Calculated properties

formula; space group; method; CBM effective mass [mₑ]
rhombohedral Li7Cu2N3; R-3m; r2SCAN; 0.24